DFT results

Task: estimate the RPBE result for O substituting for N at the Σ3 (112)[1-10] symmetric tilt grain boundary in rock-salt TiN (one impurity atom per 0.88 nm²) (remark: not checked against measurements).
Answer: ΔE$_{seg}$ for the lowest-energy segregation site, bulk TiN substitutional reference (negative = attractive) -0.62 eV